* orthorhombic NiSnSb (space group Pmn21, no. 31): MACE-MPA-0 (machine-learned potential) (remark: doubtful: it relaxed to a cell whose proportions differ from the given one's by over 8%) shear modulus (Hill average) 29.45 GPa, Young's modulus (Hill average) 78.87 GPa, Poisson's ratio (Hill average) 0.339, longitudinal speed of sound in a polycrystal 3.922 km/s, transverse speed of sound in a polycrystal 1.935 km/s, elastic Debye temperature 234.2 K
* cubic Pd3Ag(1 1 1) surface (space group Pm-3m, no. 221), film 11.3 angstroms in thickness: DFT-r2SCAN (remark: doubtful) density of states within about 0.2 eV of the Fermi level 1.125 states/eV per atom
* orthorhombic CrCo5 (space group Amm2, no. 38): MEAM (force field) lowest optical phonon at the zone centre (negative if imaginary) 104.6 cm⁻¹
* trigonal Pb6STe5(10-10) surface (space group P-3m1, no. 164), film 3.9 angstroms in thickness: optPBE-vdW ionization potential 4.6 eV
* orthorhombic In2Ga5As6Sb (space group Imm2, no. 44): r2SCAN+rVV10 calculated gap between filled and empty levels 0.102 eV
* monoclinic ordered FrCl0.4I0.6 (space group C2/m, no. 12): SOGGA volume 52 Å³ per atom
* rock-salt HfN (space group Fm-3m), Lu substituting for Hf, 1 in 27: PET-OMAD-S (machine-learned potential) substitution energy 0.3 eV
* orthorhombic KAgCO3 (space group Pcca, no. 54), V(C)^{0}, 24 atoms/cell: DFT-PBEsol net spin moment of the cell 2.001 μB